amorphous In-Zn-O with In:Zn = 1:1, O atom (bonded to 2 In and 2 Zn at 2.01 to 2.19 Å), defect-free quenched configuration #7; r2SCAN (remark: such values missed their lab check; a learned potential made the glass); ¹⁷O QCC (C_Q): 1.70 MHz; EFG asymmetry parameter η: 0.32
amorphous Si3N4 surface bearing 4.3 fluorine atoms and 4.3 NH groups per square nanometer, etch step (*N)SiF3 + ClF3(g) → *N(ClF2) + SiF4(g) (ClF3 breaking the last Si-N back bond; once the site has reacted with 2 HF), at the Si atom initially coordinated to three F at 1.57, 1.58 and 1.58 Å and one N at 1.67 Å, breaking the 1.67 Å bond, 1.16 nm² supercell; r²SCAN+rVV10 (remark: its edge-sharing tetrahedra may be unusually reactive; one patch of a glass that a learned potential made; one site of one small amorphous model; the surface is metastable, as it has a lower form); vibrational zero-point energy of the separated products relative to that of the separated reactants: -0.01 eV